{"compound": "additional iridium atom in the amorphous AlN matrix", "system": "averaged over cells with only the lowest-energy site of each counted", "method": "r2SCAN+rVV10 on r2SCAN geometries", "remark": "not checked against measurements; a learned potential made the glass", "charge-state transition level (0/+) referenced to the VBM [eV]": 0.83, "acceptor ionization energy (-/0) [eV]": 1.44}
{"compound": "Sc-doped SrZrO3 perovskite with 1 Sc on Zr sites and 1 interstitial hydrogen per 8 f.u.", "system": "most stable of the configurations tested, unstressed, P1 space group", "method": "r2SCAN+rVV10", "remark": "not checked against measurements", "oxygen character of the valence-band-edge states": 0.94, "Zr contribution to the conduction band minimum": 0.85, "O contribution to the conduction band minimum": 0.07, "Sr contribution to the conduction band minimum": 0.07}
{"compound": "S absorbed interstitially just under the Sc-terminated ScSi(010) surface", "system": "axes c < a < b, 1.7 S atoms/nm², most stable site within 2.15 Å below the surface", "method": "rev-vdW-DF2", "remark": "run without spin, though it may be magnetic; metastable, as a structure with a displaced host atom lies over 1 eV lower", "S z-coordinate relative to the top atoms of the clean slab (positive towards vacuum) [Å]": -2.48, "shortest S–Si distance [Å]": 2.13, "shortest S–Sc distance [Å]": 2.37, "Bader effective charge of S [e]": -1.51}
{"compound": "dissociation of adsorbed SiHCl3 into adsorbed SiHCl2 and adsorbed Cl on Ni-terminated δ-Ni2Si(100), axes ordered b < a < c, at a CH2CHCH2 precoverage of 2.9 nm⁻²", "system": "in-plane cell area 1.05 nm²", "method": "rev-vdW-DF2", "remark": "not checked against measurements; the layer rearranges into a higher form than its reference, and a lower one may exist; a pose with a barely broken bond is lower; an adsorbed state may be short-lived", "reaction energy for separately adsorbed reactants and products [eV]": -0.62}
{"compound": "hexagonal Laves phase YOs2", "method": "r2SCAN + SOC + Boltzmann transport", "remark": "the same calculation in r2SCAN missed its lab check; the phonons aren't converged; the lattice has imaginary phonons at 295 K in one or more functionals; the mean free path is too short for Boltzmann transport to be reliable", "phonon-limited electrical resistivity along a at 295 K [micro-ohm cm]": 157, "ρ_c(295 K), phonon-limited [micro-ohm cm]": 87.9, "phonon-limited electrical resistivity at 295 K, averaged over directions [micro-ohm cm]": 124}
{"compound": "amorphous InGaZnO4 with an amorphous Al2O3 overlayer", "system": "In atom (bonded to 4 O at 2.03 to 2.11 Å and 1 F at 2.28 Å; bonded to the added F; 1.3 Å into the amorphous InGaZnO4 from the interface) at an O vacancy with added H and F (charge +2; 0.1 Å into the amorphous Al2O3 from the interface) in a stack", "method": "PBEsol ΔSCF on HSE06 geometries", "remark": "atoms' shifts narrowly missed their lab check; one small model of the interface; includes a wider rearrangement of the stack", "In 3d binding energy shift with respect to the same atom without the defect [eV]": 0.24, "In 3d core-level shift in the initial-state approximation, with respect to the same atom in the absence of the defect [eV]": 0.19, "screening part of the defect-induced In 3d core-level shift (same atom, with vs. without the defect) [eV]": 0.05}
{"compound": "gaseous SiHF2Br", "system": "name: bromodifluorosilane", "method": "G0W0@ωB97X-D3(BJ)//ωB97X-D3(BJ)", "E_B of occupied level 7 (numbered from the HOMO, degenerate levels grouped) [eV]": 17.4, "E_B of occupied level 8 (numbered from the HOMO, degenerate levels grouped) [eV]": 18.2}
{"compound": "polar Pca2_1 Hf0.5Zr0.5O2(001) slab between the Ti faces of two TiN(111) electrodes shorted together", "system": "8 cation planes thick, ordered alloy, rock-salt TiN strained to fit the film, abrupt single-domain model, polarization counted from cubic fluorite, with 1/2 N added for each outermost cation at its top interface, at the bottom electrode", "method": "RPBE on r2SCAN+rVV10 geometries", "remark": "the same calculation in r2SCAN+rVV10 missed its lab check; a band edge is near the Fermi level in r2SCAN+rVV10, so carriers may spill into the film; electrons in the film probably pin an interface's barrier; includes any change in the interface's bonding", "ferroelectric modulation of the electron barrier height (polarisation away from minus towards the electrode) [eV]": 0.44}
{"compound": "amorphous Ga-Zn oxide (Ga:Zn = 1:1)", "system": "O atom (of a hydroxyl; neighbours Ga at 1.83 Å (which has 4 O), Ga at 2.04 Å (5 O); H at 0.968 Å; 0.97 Å from the defect) at an O vacancy holding two H (charge +2; as one H on metal and a hydroxyl; the missing O was bonded to 2 Ga and 1 Zn; nearest metals Ga at 1.7 Å, Ga at 1.9 Å, Zn at 2.3 Å, Zn at 2.7 Å and Ga at 3.4 Å)", "method": "LAK ΔSCF on r2SCAN geometries", "remark": "a learned potential made the glass; without the cell's charged background, about 0.2 eV higher per unit of positive charge", "E_B(O 1s) − ⟨E_B(O 1s, defect-free film)⟩ [eV]": 2.10}
{"compound": "4H-SiC", "space_group": "P63mc", "system": "Mg on Si's site next to Si on C's site, in its lowest form at each charge", "method": "HSE06 hybrid DFT", "remark": "not checked against measurements", "charge-state transition level (0/3+) referenced to the VBM [eV]": 1.14, "pressure coefficient of the (+3/0) charge transition level with respect to the valence band edge [meV/GPa]": 15, "pressure coefficient of the depth of the (+3/0) charge transition level below the conduction band edge [meV/GPa]": -13}
{"compound": "HF-mediated Ge–Si bond scission in the SiGe model cluster Ge(SiH3)(OH)2-SiH3 in water", "system": "6 additional explicit water molecules, 1 M etchant, associative mechanism", "method": "PBE0-D3(BJ)/SMD//B3LYP-D4", "remark": "this method missed its lab check", "Gibbs free energy of the product complex relative to the separated reactants at 25 °C [kJ mol⁻¹]": 3.2}
{"compound": "baddeleyite (zirconia)", "system": "Se_O, 3-fold Zr-coordinated O site, mean distance 2.09 Å, total magnetic moment 0 μB for q = +8 and 1 μB for q = +7", "method": "DD-r2SCAN", "remark": "it has rearranged away from the named sites; one charge is never the lowest (negative U); an unsure charge correction; such values missed their lab check", "vertical emission energy for radiative capture of an electron by the defect in charge state +8 [eV]": 2.34}
{"compound": "the first transition state in the aqueous cleavage of the Ga-N bond of Ga(OH)2(H2O)-NH2 (a cluster model of GaN) by H3PO4", "system": "3 further explicit waters, etchant at 1 mol/L, a path on which the metal first binds the new group; at this point: Ga-O forms", "method": "ωB97M-V/SMD//B3LYP-D4", "Ga–N(leaving group) Wiberg bond index": 0.46, "IAO atomic charge at the Ga centre [e]": 1.37, "leaving-nitrogen IAO charge [e]": -0.77, "Wiberg index of the developing Ga···O bond": 0.15}
{"compound": "a-Al2O3 surface at a coverage of 7.2 F nm⁻²", "system": "etch step *AlF2 + *O + HF(g) + H2O(g) → *AlF2-F + *O-H + H2O(g), where F is shared with Al (HF splitting its H-F bond over AlF2 and O, with H2O as the proton's relay), initial bonded neighbors of the site's Al atom: F 1.65 Å, F 1.72 Å, O 1.79 Å, O 1.82 Å, 1.11 nm² slab cell", "method": "RPBE//r2SCAN+rVV10", "remark": "not checked against measurements; one patch of a glass that a learned potential made; one site of one small amorphous model; the surface is metastable, as it has a lower form", "energy of co-adsorption of both molecules prior to reaction (exothermic negative) [eV]": -1.53}
{"compound": "hcp Ru (11-24)[1-100] symmetrical tilt grain boundary containing Ag", "system": "occupying Ru lattice sites, 3.1 solutes per nm²", "method": "PBEsol + Landauer transport", "remark": "the same calculation in r2SCAN missed its lab check on pure metals' clean boundaries; may not be converged", "segregation-induced change in GB specific resistance [fΩ m²]": -0.060, "specific resistance [fΩ m²]": 0.681, "electron reflection coefficient R (mean) [%]": 54.4, "areal Landauer conductance [×10¹⁵ S/m²]": 0.7987}
{"compound": "rutile germanium dioxide", "space_group": "No. 136", "system": "Ir_Ge, charge 0, spin 1/2, about D2h symmetry, nucleus: Ir with 6 O at 1.94 to 1.97 Å, part of the defect and with the most spin", "method": "r2SCAN on HSE06 geometries", "remark": "transition-metal guests' couplings missed their lab check; the orbital term is left out, and may be large; the isotropic part lacks core polarization; in a test radical the isotropic part was over 25% off the all-electron value", "anisotropic ¹⁹³Ir hyperfine constant b (A∥ = a + 2b) [MHz]": -18.7}